Relaxed structures from a DFT study of As on Si's site next to interstitial Cl in Si (Fd-3m)

They can include metastable forms and reference structures, such as a clean host or a free molecule. Learned potentials proposed many of the starting structures, and made any amorphous part.

A periodic cell (AsClSi215), relaxed in HSE06:
217
Lattice="16.3327 0 0 0 0 16.3327 0 -16.3327 0" pbc="T T T"
Si 0.67 -4.731 0.649
Si 3.384 -2.04 0.641
Si 6.12 -15.654 0.677
Si 11.518 -15.625 0.713
Si 3.393 -12.936 0.677
Si 8.822 -12.913 0.687
Si 14.269 -12.893 0.703
Si 0.679 -10.201 0.682
Si 6.116 -10.204 0.678
Si 11.559 -10.189 0.685
Si 3.403 -7.487 0.678
Si 8.85 -7.478 0.679
Si 14.294 -7.475 0.677
Si 6.13 -4.771 0.677
Si 11.58 -4.745 0.679
Si 8.84 -2.041 0.685
Si 0.652 -15.522 0.799
Si 14.074 -1.958 0.897
Si 4.755 -14.295 2.037
Si 2.034 -11.568 2.042
Si 7.467 -11.558 2.049
Si 4.754 -8.847 2.042
Si 10.202 -8.833 2.048
Si 15.65 -8.838 2.041
Si 2.03 -6.103 2.021
Si 7.486 -6.123 2.043
Si 12.933 -6.114 2.039
Si 4.747 -3.401 2.019
Si 10.2 -3.399 2.048
Si 15.63 -3.351 2.028
Si 2.009 -0.685 2.025
Si 7.477 -0.679 2.043
Si 10.168 -14.265 2.064
Si 15.612 -14.202 2.135
Si 12.911 -11.541 2.061
Si 12.757 -0.624 2.215
Si 3.389 -15.661 3.386
Si 8.822 -15.646 3.418
Si 6.111 -12.928 3.403
Si 11.556 -12.917 3.416
Si 3.399 -10.211 3.399
Si 8.841 -10.202 3.404
Si 14.286 -10.189 3.412
Si 0.681 -7.475 3.392
Si 6.122 -7.488 3.395
Si 11.569 -7.474 3.402
Si 3.396 -4.76 3.39
Si 8.845 -4.767 3.401
Si 14.292 -4.745 3.391
Si 0.666 -2.032 3.411
Si 6.114 -2.047 3.391
Si 14.258 -15.624 3.453
Si 0.674 -12.881 3.453
Si 11.468 -2.047 3.503
Si 4.762 -6.125 4.749
Si 2.036 -14.294 4.76
Si 7.467 -14.283 4.772
Si 12.907 -14.265 4.803
Si 4.755 -11.567 4.763
Si 10.198 -11.559 4.774
Si 15.638 -11.543 4.79
Si 2.038 -8.846 4.752
Si 7.482 -8.844 4.764
Si 12.924 -8.833 4.769
Si 10.207 -6.12 4.764
Si 15.65 -6.115 4.753
Si 2.039 -3.4 4.758
Si 7.483 -3.402 4.755
Si 12.923 -3.399 4.772
Si 4.756 -0.682 4.753
Si 10.148 -0.664 4.823
Si 15.64 -0.671 4.775
Si 6.114 -15.655 6.124
Si 0.679 -15.649 6.129
Si 11.553 -15.646 6.15
Si 3.401 -12.935 6.118
Si 8.841 -12.929 6.131
Si 14.285 -12.913 6.149
Si 0.684 -10.208 6.122
Si 6.124 -10.211 6.122
Si 11.568 -10.202 6.131
Si 3.408 -7.493 6.108
Si 8.849 -7.486 6.123
Si 14.293 -7.478 6.121
Si 0.682 -4.765 6.118
Si 6.131 -4.771 6.108
Si 11.57 -4.767 6.126
Si 3.404 -2.043 6.118
Si 8.824 -2.048 6.147
Si 14.286 -2.041 6.132
Si 4.757 -14.289 7.482
Si 10.199 -14.283 7.504
Si 15.651 -14.289 7.492
Si 2.04 -11.579 7.481
Si 7.483 -11.568 7.489
Si 12.923 -11.558 7.504
Si 4.765 -8.851 7.479
Si 15.648 -8.868 7.461
Si 10.208 -8.844 7.49
Si 2.047 -6.138 7.464
Si 7.491 -6.126 7.481
Si 12.928 -6.123 7.485
Si 4.778 -3.408 7.464
Si 10.216 -3.402 7.488
Si 15.653 -3.407 7.482
Si 2.045 -0.681 7.481
Si 7.49 -0.676 7.481
Si 12.928 -0.679 7.494
Si 3.407 -15.653 8.842
Si 6.127 -12.939 8.845
Si 3.411 -10.226 8.835
Si 8.85 -10.211 8.847
Si 0.694 -7.539 8.793
Si 6.132 -7.493 8.839
Si 11.576 -7.488 8.849
Si 3.422 -4.78 8.811
Si 8.863 -4.771 8.841
Si 14.295 -4.771 8.841
Si 0.696 -2.055 8.835
Si 6.162 -2.055 8.809
Si 8.847 -15.655 8.857
Si 14.294 -15.654 8.852
Si 0.684 -12.936 8.853
Si 11.568 -12.928 8.861
Si 14.294 -10.204 8.855
Si 11.58 -2.047 8.858
Si 15.644 -6.216 10.119
Si 4.838 -0.67 10.133
Si 2.039 -14.304 10.22
Si 7.49 -14.289 10.215
Si 12.934 -14.294 10.216
Si 4.767 -11.583 10.204
Si 10.208 -11.567 10.216
Si 15.653 -11.574 10.212
Si 2.05 -8.869 10.189
Si 7.492 -8.851 10.206
Si 12.93 -8.847 10.218
Si 4.775 -6.132 10.196
Si 10.223 -6.125 10.209
Si 2.072 -3.425 10.169
Si 7.508 -3.408 10.193
Si 12.952 -3.401 10.225
Si 10.218 -0.682 10.215
Si 15.664 -0.691 10.197
Si 0.709 -4.901 11.426
Si 3.425 -7.521 11.547
Si 6.16 -4.78 11.549
Si 3.513 -2.05 11.458
Si 0.67 -15.671 11.582
Si 6.13 -15.653 11.565
Si 11.586 -15.661 11.582
Si 3.4 -12.937 11.571
Si 8.854 -12.935 11.571
Si 14.294 -12.936 11.578
Si 0.683 -10.21 11.565
Si 6.136 -10.226 11.561
Si 11.573 -10.211 11.572
Si 8.864 -7.493 11.564
Si 14.293 -7.487 11.569
Si 11.581 -4.76 11.575
Si 8.854 -2.043 11.568
Si 14.331 -2.04 11.588
Si 15.688 -3.562 12.769
Si 2.169 -0.678 12.802
Si 4.752 -14.304 12.933
Si 10.212 -14.294 12.936
Si 2.043 -11.568 12.929
Si 7.491 -11.579 12.931
Si 12.93 -11.569 12.938
Si 4.782 -8.869 12.922
Si 10.22 -8.846 12.934
Si 15.656 -8.848 12.926
Si 2.073 -6.163 12.898
Si 7.507 -6.138 12.924
Si 12.951 -6.103 12.942
Si 4.802 -3.425 12.899
Si 10.214 -3.4 12.933
Si 7.491 -0.681 12.926
Si 15.653 -14.291 12.954
Si 12.946 -0.686 12.962
As 1.58 -2.902 13.391
Si 3.39 -15.671 14.302
Si 8.842 -15.649 14.293
Si 14.173 -15.524 14.318
Si 0.675 -12.916 14.296
Si 6.118 -12.936 14.288
Si 11.519 -12.882 14.297
Si 3.407 -10.21 14.288
Si 8.85 -10.208 14.287
Si 14.29 -10.201 14.292
Si 0.695 -7.49 14.276
Si 6.179 -7.539 14.277
Si 11.58 -7.475 14.29
Si 3.546 -4.901 14.263
Si 8.854 -4.765 14.29
Si 14.323 -4.731 14.302
Si 6.136 -2.055 14.276
Si 11.56 -2.033 14.305
Cl 16.151 -1.843 15.162
Si 2.045 -8.848 15.649
Si 15.664 -6.126 15.641
Si 2.204 -3.563 15.616
Si 4.775 -0.691 15.64
Si 2.017 -14.291 15.652
Si 7.479 -14.289 15.653
Si 12.838 -14.203 15.692
Si 4.76 -11.574 15.651
Si 15.644 -11.559 15.66
Si 10.182 -11.543 15.666
Si 7.511 -8.868 15.656
Si 12.931 -8.838 15.654
Si 4.853 -6.216 15.66
Si 10.218 -6.115 15.655
Si 7.49 -3.407 15.651
Si 12.943 -3.351 15.674
Si 10.196 -0.671 15.664
Si 15.209 -0.269 16.095

A periodic cell (AsClSi215, charge +1, net moment 1 μB), relaxed in HSE06:
217
Lattice="16.3327 0 0 0 0 16.3327 0 -16.3327 0" pbc="T T T"
Si 11.562 -15.651 0.694
Si 0.682 -15.648 0.691
Si 6.129 -15.648 0.688
Si 3.406 -12.924 0.686
Si 8.845 -12.928 0.686
Si 14.289 -12.925 0.695
Si 0.685 -10.197 0.696
Si 6.127 -10.209 0.679
Si 11.568 -10.205 0.686
Si 3.41 -7.497 0.666
Si 8.85 -7.486 0.678
Si 14.291 -7.479 0.687
Si 0.681 -4.768 0.678
Si 6.135 -4.771 0.666
Si 11.573 -4.761 0.679
Si 3.408 -2.043 0.679
Si 8.855 -2.045 0.678
Si 14.286 -2.043 0.686
Si 4.763 -14.287 2.042
Si 2.04 -11.573 2.048
Si 7.485 -11.568 2.043
Si 4.766 -8.852 2.039
Si 15.648 -8.853 2.038
Si 10.208 -8.844 2.043
Si 2.048 -6.143 2.02
Si 7.492 -6.127 2.037
Si 12.93 -6.117 2.044
Si 4.78 -3.411 2.022
Si 10.219 -3.4 2.043
Si 15.653 -3.406 2.038
Si 2.048 -0.683 2.039
Si 7.515 -0.676 2.019
Si 12.93 -0.679 2.048
Si 10.206 -14.286 2.051
Si 15.651 -14.29 2.05
Si 12.925 -11.567 2.051
Si 6.18 -2.056 3.348
Si 3.408 -15.654 3.396
Si 8.849 -15.651 3.406
Si 14.292 -15.654 3.41
Si 0.681 -12.935 3.411
Si 6.124 -12.931 3.402
Si 11.57 -12.931 3.411
Si 3.407 -10.216 3.401
Si 8.85 -10.209 3.401
Si 14.292 -10.21 3.406
Si 0.691 -7.515 3.377
Si 6.134 -7.494 3.395
Si 11.574 -7.485 3.399
Si 3.423 -4.791 3.367
Si 8.861 -4.77 3.395
Si 14.293 -4.759 3.406
Si 0.689 -2.05 3.393
Si 11.576 -2.04 3.413
Si 15.652 -6.173 4.713
Si 2.067 -3.432 4.715
Si 4.853 -0.674 4.672
Si 2.038 -14.304 4.772
Si 7.486 -14.287 4.762
Si 12.932 -14.294 4.772
Si 4.763 -11.576 4.765
Si 10.208 -11.568 4.766
Si 15.649 -11.573 4.768
Si 2.044 -8.862 4.761
Si 7.49 -8.852 4.762
Si 12.93 -8.847 4.76
Si 4.774 -6.137 4.753
Si 10.218 -6.125 4.761
Si 7.505 -3.408 4.751
Si 12.942 -3.392 4.783
Si 10.21 -0.677 4.767
Si 15.664 -0.688 4.756
Si 0.713 -4.849 6.037
Si 3.56 -2.102 5.964
Si 0.693 -15.689 6.134
Si 6.132 -15.657 6.118
Si 11.57 -15.652 6.133
Si 3.399 -12.94 6.126
Si 8.843 -12.929 6.119
Si 14.292 -12.935 6.134
Si 0.68 -10.219 6.128
Si 6.127 -10.216 6.119
Si 11.571 -10.205 6.12
Si 3.417 -7.507 6.111
Si 8.86 -7.493 6.117
Si 14.295 -7.492 6.119
Si 6.156 -4.788 6.106
Si 11.574 -4.762 6.127
Si 8.853 -2.044 6.12
Si 14.317 -2.028 6.144
Si 2.24 -0.759 7.281
Si 15.661 -3.534 7.376
Si 4.755 -14.303 7.485
Si 10.196 -14.283 7.485
Si 15.634 -14.309 7.507
Si 2.04 -11.583 7.492
Si 7.48 -11.573 7.484
Si 12.922 -11.562 7.486
Si 4.768 -8.861 7.482
Si 15.652 -8.854 7.483
Si 10.209 -8.85 7.484
Si 2.055 -6.154 7.47
Si 7.503 -6.14 7.48
Si 12.932 -6.13 7.482
Si 4.807 -3.427 7.46
Si 10.207 -3.406 7.485
Si 7.494 -0.682 7.479
Si 12.923 -0.674 7.512
Si 1.096 -2.459 8.442
Si 3.404 -15.714 8.824
Si 8.843 -15.648 8.846
Si 6.119 -12.938 8.844
Si 11.464 -12.828 8.835
Si 3.401 -10.215 8.846
Si 8.811 -10.178 8.841
Si 14.283 -10.205 8.847
Si 0.686 -7.497 8.84
Si 6.134 -7.498 8.835
Si 11.568 -7.487 8.846
Si 3.464 -4.821 8.817
Si 8.849 -4.77 8.844
Si 14.304 -4.781 8.846
Si 6.14 -2.053 8.834
Si 14.055 -15.446 8.864
Si 0.655 -12.932 8.855
Si 11.554 -2.038 8.851
Cl 0.076 -0.733 9.14
Si 2.07 -14.278 10.18
Si 7.484 -14.288 10.208
Si 12.761 -14.134 10.242
Si 4.765 -11.57 10.204
Si 15.642 -11.558 10.219
Si 10.144 -11.506 10.22
Si 2.043 -8.852 10.206
Si 7.472 -8.836 10.211
Si 12.925 -8.845 10.21
Si 4.794 -6.154 10.205
Si 10.206 -6.128 10.207
Si 15.655 -6.144 10.204
Si 2.133 -3.502 10.23
Si 7.492 -3.407 10.206
Si 12.921 -3.412 10.187
Si 4.789 -0.686 10.198
Si 10.198 -0.673 10.214
Si 14.979 -0.094 10.812
Si 3.412 -2.029 11.549
Si 6.131 -15.652 11.57
Si 11.537 -15.635 11.584
Si 3.41 -12.931 11.574
Si 8.832 -12.919 11.574
Si 14.256 -12.893 11.576
Si 0.678 -10.202 11.573
Si 6.12 -10.206 11.569
Si 11.554 -10.19 11.575
Si 3.403 -7.488 11.564
Si 8.839 -7.481 11.568
Si 14.288 -7.489 11.573
Si 0.673 -4.779 11.564
Si 6.122 -4.759 11.564
Si 11.568 -4.767 11.563
Si 8.844 -2.042 11.57
As 0.689 -15.513 11.746
Si 14.188 -2.095 11.66
Si 4.772 -14.291 12.93
Si 10.184 -14.279 12.947
Si 2.04 -11.562 12.928
Si 7.478 -11.561 12.936
Si 4.763 -8.845 12.927
Si 10.2 -8.832 12.938
Si 15.649 -8.844 12.936
Si 2.042 -6.129 12.93
Si 7.481 -6.12 12.929
Si 12.931 -6.12 12.928
Si 4.758 -3.397 12.934
Si 10.206 -3.403 12.927
Si 15.662 -3.403 12.934
Si 7.487 -0.681 12.933
Si 12.912 -11.54 12.954
Si 2.082 -0.702 12.991
Si 12.868 -0.674 12.98
Si 15.584 -14.162 13.063
Si 14.266 -15.657 14.317
Si 3.421 -15.632 14.315
Si 8.833 -15.647 14.303
Si 6.122 -12.923 14.296
Si 11.56 -12.924 14.301
Si 3.405 -10.207 14.286
Si 8.845 -10.203 14.294
Si 14.285 -10.189 14.308
Si 0.679 -7.486 14.293
Si 6.126 -7.487 14.284
Si 11.567 -7.475 14.295
Si 3.4 -4.765 14.288
Si 8.847 -4.764 14.285
Si 14.291 -4.761 14.292
Si 0.666 -2.04 14.311
Si 6.126 -2.039 14.292
Si 11.524 -2.041 14.326
Si 0.693 -12.861 14.357
Si 2.041 -8.852 15.647
Si 4.768 -6.128 15.643
Si 7.493 -3.402 15.647
Si 2.039 -14.282 15.669
Si 7.478 -14.284 15.659
Si 12.917 -14.28 15.673
Si 4.76 -11.565 15.652
Si 10.203 -11.562 15.66
Si 15.64 -11.532 15.691
Si 7.485 -8.844 15.652
Si 12.923 -8.832 15.663
Si 10.207 -6.117 15.653
Si 15.65 -6.124 15.652
Si 2.046 -3.405 15.654
Si 12.926 -3.396 15.651
Si 4.774 -0.681 15.662
Si 10.19 -0.671 15.67
Si 15.645 -0.67 15.671

A periodic cell (AsClSi215, charge +2), relaxed in HSE06:
217
Lattice="16.3327 0 0 0 0 16.3327 0 -16.3327 0" pbc="T T T"
Si 0.678 -15.65 0.684
Si 6.118 -15.653 0.689
Si 11.563 -15.648 0.697
Si 3.399 -12.933 0.679
Si 8.843 -12.928 0.686
Si 14.286 -12.923 0.696
Si 0.684 -10.224 0.674
Si 6.126 -10.211 0.676
Si 11.567 -10.203 0.685
Si 3.413 -7.5 0.662
Si 8.85 -7.487 0.676
Si 14.29 -7.484 0.682
Si 0.684 -4.771 0.675
Si 6.141 -4.775 0.66
Si 11.567 -4.765 0.679
Si 3.41 -2.046 0.676
Si 8.842 -2.047 0.692
Si 14.287 -2.042 0.686
Si 4.757 -14.289 2.043
Si 15.65 -14.293 2.047
Si 2.04 -11.582 2.046
Si 7.484 -11.568 2.042
Si 4.767 -8.855 2.036
Si 15.645 -8.882 2.012
Si 10.207 -8.845 2.042
Si 2.048 -6.146 2.016
Si 7.494 -6.129 2.036
Si 12.925 -6.125 2.038
Si 4.786 -3.412 2.014
Si 10.214 -3.403 2.044
Si 15.651 -3.413 2.032
Si 2.045 -0.685 2.031
Si 7.499 -0.676 2.034
Si 12.931 -0.682 2.05
Si 10.205 -14.286 2.051
Si 12.923 -11.565 2.05
Si 0.696 -7.55 3.339
Si 3.396 -15.658 3.396
Si 8.852 -15.654 3.407
Si 14.292 -15.65 3.41
Si 0.673 -12.94 3.414
Si 6.124 -12.935 3.399
Si 11.569 -12.929 3.41
Si 3.409 -10.222 3.394
Si 8.849 -10.211 3.4
Si 14.29 -10.214 3.407
Si 6.137 -7.498 3.391
Si 11.571 -7.487 3.4
Si 3.439 -4.794 3.358
Si 8.859 -4.772 3.397
Si 14.292 -4.771 3.392
Si 0.689 -2.054 3.382
Si 6.163 -2.062 3.366
Si 11.574 -2.043 3.408
Si 2.046 -8.868 4.749
Si 15.641 -6.227 4.658
Si 2.058 -3.447 4.697
Si 4.831 -0.668 4.692
Si 2.046 -14.3 4.78
Si 7.489 -14.289 4.758
Si 12.929 -14.294 4.771
Si 4.767 -11.577 4.758
Si 10.207 -11.57 4.765
Si 15.648 -11.577 4.773
Si 7.492 -8.853 4.761
Si 12.926 -8.851 4.761
Si 4.778 -6.142 4.751
Si 10.217 -6.127 4.763
Si 7.506 -3.408 4.756
Si 12.936 -3.406 4.767
Si 10.215 -0.68 4.768
Si 15.652 -0.713 4.752
Si 0.741 -4.945 5.952
Si 3.551 -2.133 5.975
Si 0.632 -15.651 6.121
Si 6.142 -15.66 6.118
Si 11.572 -15.651 6.134
Si 3.4 -12.926 6.128
Si 8.845 -12.931 6.121
Si 14.288 -12.94 6.136
Si 0.681 -10.212 6.12
Si 6.132 -10.221 6.117
Si 11.568 -10.209 6.121
Si 3.429 -7.522 6.104
Si 8.858 -7.492 6.118
Si 14.294 -7.497 6.116
Si 6.155 -4.789 6.102
Si 11.576 -4.763 6.126
Si 14.309 -2.054 6.136
Si 8.858 -2.045 6.123
Si 15.709 -3.634 7.253
As 2.214 -0.727 7.355
Si 4.778 -14.286 7.465
Si 10.199 -14.285 7.488
Si 2.043 -11.563 7.485
Si 7.489 -11.571 7.483
Si 12.923 -11.562 7.492
Si 4.779 -8.866 7.48
Si 15.651 -8.855 7.479
Si 10.216 -8.842 7.485
Si 2.063 -6.178 7.46
Si 7.505 -6.135 7.484
Si 12.948 -6.115 7.48
Si 4.811 -3.434 7.482
Si 10.216 -3.402 7.487
Si 7.501 -0.682 7.482
Si 12.93 -0.662 7.522
Si 15.625 -14.29 7.556
Si 1.119 -2.556 8.437
Si 11.467 -12.831 8.84
Si 3.407 -10.209 8.846
Si 8.818 -10.173 8.841
Si 14.284 -10.201 8.848
Si 0.686 -7.503 8.838
Si 6.137 -7.497 8.833
Si 11.58 -7.476 8.843
Si 3.456 -4.832 8.816
Si 8.857 -4.764 8.845
Si 14.34 -4.759 8.838
Si 6.15 -2.05 8.839
Si 3.46 -15.635 8.884
Si 8.845 -15.646 8.85
Si 14.059 -15.427 8.932
Si 0.67 -12.903 8.852
Si 6.128 -12.929 8.851
Si 11.56 -2.028 8.854
Cl 15.824 -1.27 8.911
Si 2.02 -14.281 10.193
Si 7.487 -14.285 10.211
Si 4.764 -11.569 10.206
Si 15.638 -11.553 10.22
Si 10.146 -11.505 10.224
Si 2.044 -8.853 10.207
Si 7.478 -8.831 10.212
Si 12.927 -8.84 10.21
Si 4.795 -6.159 10.209
Si 10.222 -6.115 10.206
Si 15.659 -6.145 10.199
Si 7.497 -3.409 10.21
Si 12.957 -3.368 10.191
Si 4.799 -0.7 10.215
Si 10.198 -0.67 10.218
Si 12.748 -14.115 10.284
Si 2.16 -3.503 10.268
Si 15.207 -0.213 10.682
Si 6.134 -15.643 11.577
Si 11.511 -15.624 11.605
Si 3.409 -12.937 11.564
Si 8.825 -12.91 11.579
Si 14.262 -12.88 11.597
Si 0.678 -10.203 11.573
Si 6.119 -10.2 11.568
Si 11.555 -10.186 11.575
Si 3.397 -7.485 11.566
Si 8.851 -7.473 11.565
Si 14.29 -7.486 11.572
Si 0.654 -4.772 11.57
Si 6.127 -4.764 11.564
Si 11.595 -4.749 11.556
Si 3.423 -2.021 11.584
Si 8.846 -2.039 11.574
Si 0.71 -15.554 11.676
Si 14.169 -2.023 11.716
Si 4.761 -14.293 12.933
Si 2.036 -11.574 12.923
Si 7.469 -11.557 12.939
Si 4.758 -8.845 12.928
Si 10.2 -8.831 12.936
Si 15.65 -8.844 12.934
Si 2.039 -6.121 12.932
Si 7.486 -6.123 12.927
Si 12.934 -6.118 12.927
Si 4.772 -3.406 12.937
Si 10.215 -3.4 12.923
Si 15.653 -3.382 12.946
Si 7.487 -0.681 12.937
Si 10.167 -14.266 12.962
Si 15.616 -14.226 12.993
Si 12.908 -11.533 12.958
Si 2.036 -0.688 12.954
Si 12.828 -0.641 13.03
Si 3.405 -15.65 14.298
Si 8.823 -15.644 14.314
Si 14.271 -15.636 14.326
Si 0.678 -12.897 14.323
Si 6.115 -12.925 14.296
Si 11.557 -12.917 14.305
Si 3.401 -10.213 14.282
Si 8.843 -10.201 14.293
Si 14.285 -10.187 14.307
Si 0.678 -7.486 14.292
Si 6.127 -7.489 14.282
Si 11.567 -7.474 14.291
Si 3.403 -4.764 14.29
Si 8.852 -4.764 14.28
Si 14.289 -4.76 14.293
Si 0.677 -2.039 14.315
Si 6.129 -2.041 14.296
Si 11.51 -2.043 14.347
Si 2.04 -8.857 15.644
Si 4.77 -6.131 15.64
Si 10.206 -6.12 15.649
Si 7.497 -3.404 15.644
Si 2.035 -14.291 15.655
Si 7.468 -14.282 15.666
Si 12.914 -14.273 15.677
Si 4.756 -11.567 15.653
Si 10.199 -11.559 15.662
Si 15.638 -11.557 15.666
Si 7.483 -8.845 15.652
Si 12.921 -8.832 15.659
Si 15.65 -6.125 15.652
Si 2.047 -3.407 15.656
Si 12.925 -3.399 15.657
Si 4.766 -0.681 15.654
Si 10.177 -0.668 15.687
Si 15.644 -0.675 15.664

A periodic cell (AsClSi215, charge +2), relaxed in HSE06:
217
Lattice="16.3327 0 0 0 0 16.3327 0 -16.3327 0" pbc="T T T"
Si 0.679 -15.647 0.696
Si 6.123 -15.648 0.684
Si 11.559 -15.649 0.7
Si 3.405 -12.923 0.685
Si 8.841 -12.926 0.688
Si 14.286 -12.921 0.701
Si 0.685 -10.199 0.694
Si 6.125 -10.208 0.679
Si 11.565 -10.201 0.689
Si 3.412 -7.499 0.663
Si 8.849 -7.484 0.679
Si 14.29 -7.477 0.693
Si 0.68 -4.77 0.682
Si 6.137 -4.772 0.664
Si 11.571 -4.759 0.681
Si 3.409 -2.044 0.682
Si 8.862 -2.044 0.674
Si 14.285 -2.043 0.693
Si 4.763 -14.286 2.04
Si 2.04 -11.572 2.048
Si 7.483 -11.566 2.045
Si 4.766 -8.852 2.038
Si 15.647 -8.857 2.037
Si 10.206 -8.841 2.045
Si 2.05 -6.146 2.018
Si 7.492 -6.125 2.038
Si 12.93 -6.112 2.048
Si 4.784 -3.411 2.02
Si 10.22 -3.398 2.046
Si 15.655 -3.406 2.041
Si 2.048 -0.683 2.04
Si 7.521 -0.674 2.013
Si 10.202 -14.283 2.053
Si 15.649 -14.288 2.053
Si 12.922 -11.562 2.055
Si 12.929 -0.677 2.052
Si 6.189 -2.057 3.341
Si 3.409 -15.653 3.394
Si 8.852 -15.65 3.411
Si 14.292 -15.652 3.412
Si 0.681 -12.933 3.41
Si 6.124 -12.93 3.402
Si 11.567 -12.928 3.412
Si 3.408 -10.216 3.4
Si 8.849 -10.208 3.402
Si 14.291 -10.209 3.41
Si 0.693 -7.519 3.372
Si 6.135 -7.495 3.394
Si 11.574 -7.482 3.401
Si 3.428 -4.795 3.362
Si 8.863 -4.769 3.395
Si 14.294 -4.756 3.41
Si 0.691 -2.051 3.393
Si 11.578 -2.038 3.417
Si 15.651 -6.18 4.705
Si 2.07 -3.438 4.706
Si 4.862 -0.672 4.662
Si 2.043 -14.299 4.768
Si 7.485 -14.286 4.764
Si 12.931 -14.291 4.771
Si 4.764 -11.575 4.764
Si 10.206 -11.566 4.767
Si 15.651 -11.573 4.769
Si 2.045 -8.863 4.759
Si 7.491 -8.85 4.762
Si 12.929 -8.844 4.762
Si 4.777 -6.138 4.752
Si 10.22 -6.123 4.762
Si 7.508 -3.407 4.75
Si 12.945 -3.388 4.79
Si 10.218 -0.676 4.775
Si 15.666 -0.687 4.755
Si 3.579 -2.116 5.943
Si 0.72 -4.863 6.023
Si 0.699 -15.687 6.125
Si 6.131 -15.657 6.118
Si 11.579 -15.646 6.144
Si 3.4 -12.937 6.124
Si 8.843 -12.927 6.121
Si 14.288 -12.932 6.132
Si 0.68 -10.215 6.126
Si 6.128 -10.216 6.119
Si 11.569 -10.203 6.12
Si 3.421 -7.509 6.109
Si 8.862 -7.492 6.117
Si 14.295 -7.489 6.12
Si 6.161 -4.79 6.104
Si 11.576 -4.759 6.129
Si 8.854 -2.042 6.122
Si 14.326 -2.023 6.152
Si 2.267 -0.764 7.254
Si 15.671 -3.549 7.364
Si 4.754 -14.301 7.483
Si 10.197 -14.281 7.49
Si 15.64 -14.301 7.505
Si 2.043 -11.576 7.487
Si 7.48 -11.572 7.485
Si 12.923 -11.558 7.487
Si 4.771 -8.861 7.482
Si 15.652 -8.851 7.482
Si 10.209 -8.848 7.485
Si 2.057 -6.159 7.466
Si 7.506 -6.14 7.48
Si 12.933 -6.126 7.484
Si 4.813 -3.429 7.457
Si 10.207 -3.405 7.486
Si 7.493 -0.68 7.479
Si 12.935 -0.671 7.535
Si 1.149 -2.515 8.403
Si 3.403 -15.721 8.82
Si 8.839 -15.645 8.847
Si 0.648 -12.917 8.847
Si 6.117 -12.938 8.843
Si 11.466 -12.824 8.836
Si 3.4 -10.212 8.846
Si 8.812 -10.177 8.841
Si 14.281 -10.197 8.846
Si 0.686 -7.497 8.839
Si 6.136 -7.498 8.834
Si 11.568 -7.484 8.845
Si 3.468 -4.826 8.811
Si 8.85 -4.767 8.846
Si 14.311 -4.779 8.848
Si 6.141 -2.052 8.833
Si 14.06 -15.418 8.904
Si 11.549 -2.032 8.854
Cl 0.091 -0.744 9.02
Si 2.043 -14.286 10.16
Si 7.481 -14.285 10.209
Si 4.754 -11.579 10.201
Si 10.143 -11.504 10.224
Si 15.64 -11.547 10.217
Si 2.044 -8.849 10.206
Si 7.47 -8.839 10.212
Si 12.923 -8.84 10.212
Si 4.796 -6.155 10.206
Si 10.208 -6.125 10.206
Si 15.654 -6.147 10.205
Si 2.14 -3.508 10.238
Si 7.491 -3.406 10.206
Si 12.922 -3.402 10.182
Si 4.791 -0.685 10.198
Si 10.191 -0.671 10.214
Si 12.749 -14.117 10.269
Si 15.138 -0.269 10.647
Si 3.413 -2.025 11.548
Si 6.131 -15.65 11.571
Si 11.516 -15.625 11.591
Si 3.394 -12.945 11.574
Si 8.826 -12.914 11.574
Si 14.247 -12.862 11.586
Si 0.676 -10.196 11.573
Si 6.111 -10.211 11.568
Si 11.548 -10.181 11.576
Si 3.403 -7.487 11.563
Si 8.837 -7.477 11.568
Si 14.286 -7.489 11.575
Si 0.673 -4.786 11.563
Si 6.119 -4.756 11.564
Si 11.573 -4.764 11.567
Si 8.841 -2.04 11.572
As 0.634 -15.52 11.742
Si 14.19 -2.1 11.688
Si 4.767 -14.293 12.928
Si 2.036 -11.562 12.924
Si 7.471 -11.559 12.937
Si 4.761 -8.845 12.927
Si 10.194 -8.827 12.941
Si 15.648 -8.842 12.938
Si 2.044 -6.13 12.933
Si 7.48 -6.115 12.929
Si 12.93 -6.122 12.931
Si 4.757 -3.396 12.937
Si 10.208 -3.398 12.925
Si 7.484 -0.679 12.935
Si 10.172 -14.269 12.956
Si 12.9 -11.523 12.967
Si 15.672 -3.417 12.951
Si 2.059 -0.716 12.988
Si 12.862 -0.649 12.984
Si 15.561 -14.141 13.079
Si 3.407 -15.63 14.306
Si 8.827 -15.645 14.307
Si 14.26 -15.647 14.339
Si 6.117 -12.923 14.295
Si 11.551 -12.916 14.306
Si 3.405 -10.208 14.285
Si 8.839 -10.201 14.295
Si 14.282 -10.179 14.314
Si 0.68 -7.486 14.294
Si 6.126 -7.486 14.284
Si 11.562 -7.473 14.298
Si 3.401 -4.765 14.289
Si 8.849 -4.76 14.285
Si 14.287 -4.77 14.3
Si 0.661 -2.047 14.326
Si 6.125 -2.038 14.292
Si 11.535 -2.041 14.323
Si 0.692 -12.857 14.359
Si 2.041 -8.854 15.646
Si 4.769 -6.129 15.643
Si 7.494 -3.4 15.647
Si 2.034 -14.283 15.67
Si 7.473 -14.282 15.66
Si 12.905 -14.267 15.683
Si 4.759 -11.564 15.652
Si 10.195 -11.556 15.665
Si 15.632 -11.531 15.692
Si 7.483 -8.841 15.654
Si 12.919 -8.826 15.669
Si 10.205 -6.114 15.655
Si 15.653 -6.128 15.657
Si 2.05 -3.41 15.662
Si 12.93 -3.396 15.655
Si 4.765 -0.683 15.656
Si 10.197 -0.666 15.665
Si 15.644 -0.671 15.678
